DFT results

Task: estimate the r²SCAN+rVV10 result for lanthanum oxide nitrate (space group Pcca).
Answer: m*_DOS,h 5.1 m_0, effective density of states at the valence band edge at 300 K 2.9e+20 cm^-3 and energy separation ΔE to the next valence band 0.00 eV

Q: What does r²SCAN+U+rVV10 give for cobalt(IV) oxide (space group C2/m)?
A: The m*_DOS,h is 4.1 m_0, the effective density of states at the valence band edge at 300 K is 2.1e+20 cm^-3 and the E(VB) − E(VB−1) in the spin channel of the valence-band maximum is 0.11 eV.